First-principles data

formula, space group, method, result
(101̄4)-oriented CsErS₂ surface, R3̄m, DFT (r2SCAN), surface energy per unit area 0.35 J/m²
Bi₃CsHf₁₁, P3̄m1, r2SCAN+rVV10, magnetization M 0.00 Bohr magnetons per atom
(171)-oriented Cu₂Ni₉V₃ surface, Cmmm, DFT (r2SCAN), surface energy per unit area 2.34 J/m²
MgO₁₃Te₆, R3̄, DFT (r2SCAN), magnetization M 0.00 Bohr magnetons per atom